First-principles data

r2SCAN+rVV10 gives a surface Ti atom (bonded to 8 Si, and to N of the adsorbate; 0.2 Å above the adsorbate-free surface's top heavy atom; one of 2 alike) beside intact adsorbed Hf(NEtMe)4 on bare C54-TiSi2(001) (coverage 0.64 per nm²) (remark: the thin slab distorts; the surface is metastable, as it has a lower form) a min. Ti-Si bond distance of 2.64 Å, a distance from Ti to its farthest bonded Si neighbor of 3.02 Å and a surface–adsorbate Ti–N bond length of 2.13 Å.